Computed values

formula	symmetry	case	theory	remark	result	experiment
AlCoCuRu	P4mm	-	r²SCAN	-	total magnetic moment per atom 0.5 μ_B/atom	-
CuBSeS	I212121	1 + 1 superlattice	B3LYP	-	computed bandgap energy 3.1 eV	-
AlFe6Ga	Pmmm	periodic 3/3 multilayer	r²SCAN	doubtful: it includes the strain energy of another functional's geometry	ΔE_f -0.1 eV atom⁻¹	-
GeRu2Si	P-3m1	periodic 3/3 multilayer	r²SCAN	-	V/N 13 A^3/atom	-
InAl2GaAs2Sb2	P1	-	EV93	-	conduction-band effective mass 0.08 m_e	-
LaGaTeSe	Pm	2 + 2 superlattice	MACE-MPA-0 (machine-learned potential)	-	ΔE_f -1.2 eV atom⁻¹	-
AgS2Sc	I-42d	-	HSE06	-	V/N 24 A^3/atom	-
cubic CaTiO3	Pm-3m	-	DD-r2SCANH	-	optical absorption threshold at 10 per micron 4.451 eV; optical reflectivity at a wavelength of 589 nm 14.70 %; optical constant n at 589 nm 2.244; extinction coefficient at 589 nm 0.000; optical constant n at 193 nm 2.362; extinction coefficient at 193 nm 1.788	CaTiO3 (Pnma): refractive index 2.35 (average over directions)
Rb2Al2AsP	P2/c	2 + 2 superlattice	HSE06	-	conduction-band effective mass 0.41 m_e	-
MnCo3	P4/mmm	-	MEAM (force field)	-	C44 111.1 GPa; highest zone-center phonon frequency of the computed cell 248.4 cm⁻¹; Poisson's ratio from the Hill-averaged bulk and shear moduli 0.387	-
Al3Pt3Ti2	R-3m	periodic 1/1 multilayer	EAM (force field)	-	incompressibility 155 GPa	-
Ir2PtNi	I-4m2	-	r²SCAN	-	density ρ 19.49 g/cm3; nearest-neighbor distance averaged over all atoms 2.677 Å; lattice constant a 3.786 Å; unit-cell parameter c 7.585 Å; avg. distance from Pt to its 12 NNs 2.679 Å	-
GeMoSiTaTi2	Pm	periodic 2/2 multilayer	LDA	-	average DOS within approximately ±0.4 eV of the Fermi level 0.709 states/eV per atom	-
AgHf4HgN2	P-6m2	periodic 1/1 multilayer	r²SCAN	-	ΔE_f -1.0 eV atom⁻¹	-
BiHfTe	-	two-dimensional structure, two monolayers in the same orientation, tellurium above hafnium	SG4	-	average DOS within approximately ±0.2 eV of the Fermi level 0.470 states/eV per atom	-
AgAuFrKTe2	P-3m1	periodic 2/2 multilayer	MS-B86bl	-	V/N 36 A^3/atom	-